[r²SCAN, with HSE06's ε∞] YWMoO6 (P312): static k value = 28.5
[DFT (r2SCAN)] YAc3Be4O10 (P1): static k value = 21.8
[hybrid DFT (HSE06)] ThTi3O8 (P2/c): static k value = 41.5
[r²SCANh] CsRb3Hf4Ge3O16 (P1): static k value = 8.9
[DFT (r2SCAN)] BiGaO3 (R3c): static k value = 37.9
[r²SCAN+rVV10] NaAlTe2 (I4/mcm): static k value = 14.4
[r²SCAN+U, with HSE06's ε∞] MgV2O4 (I41/a): static k value = 11.0
[r²SCAN+U, with HSE06's ε∞] CuZnTiO4 (Imma): static k value = 53.4
[r²SCAN+rVV10] Hg8Mo3O13 (P2/c): static k value = 15.4
[r²SCANh] BaSrZr2SeS5 (P2_1/m): static k value = 23.9
[hybrid DFT (HSE06)] Sb4B2O9 (P2_1): static k value = 30.8
[r²SCANh] NdWN3 (Pna21): static k value = 56.6
[r²SCAN, with HSE06's ε∞] GdWN3 (Pna21): static k value = 56.0
[DFT (r2SCAN)] LiGaTiGeO6 (P1): static k value = 13.5
[r²SCAN+D4] Te2SeO7 (Pmn2_1): static k value = 14.1
[hybrid DFT (HSE06)] PZT 75/25 (R3m): static k value = 115.9 [measured: PbZr0.75Ti0.25O3 (alloy): static permittivity = 380 (ceramic, doped with 1 mol% Nb2O5)]
[r²SCAN+U, with HSE06's ε∞] iron(III) niobate (P-42_1m): static k value = 97.6
[r²SCAN+U] Cu2MgTiO4 (C2/m): static k value = 22.0
[r²SCAN+U, with HSE06's ε∞] MnFeF5 (C2/c): static k value = 11.8
[PBE0] NaAlSi6O(CN2)4N6 (P2_1): static k value = 5.7
[DFT (r2SCAN)] Ra4Ba2Hf5TiO18 (C2/m): static k value = 83.7
[r²SCANh] Ba4Ti4(CN2)F22 (P-1): static k value = 11.6
[r²SCANh] Ca7(CN2)3F8 (R-3m): static k value = 7.0
[r²SCAN, with HSE06's ε∞] Cr4Ti5GeO18 (P1): static k value = 25.7
[r²SCANh] Cs3Hf3Ge3TaO16 (R3m): static k value = 8.4
[DFT (r2SCAN)] SrAl2O(BO3)2 (P312): static k value = 5.6
[r²SCANh] Al2Zr5O13 (P2/m): static k value = 13.1
[r²SCANh] MgGa(CN2)2F (P-1): static k value = 8.7
[DFT (r2SCAN)] HBO2 (Pna21): static k value = 6.3 [measured: HBO2 (HBO2-II, P21/c): static permittivity = 4.21 (ceramic, microwave frequency, 94.7% dense, cold sintered at 120 °C)]
[r²SCANh] Nb8SiO22 (C2): static k value = 25.1
[r²SCAN+U] UWO6 (P4): static k value = 36.9
[hybrid DFT (HSE06)] BaWO3F2 (P2_1): static k value = 19.0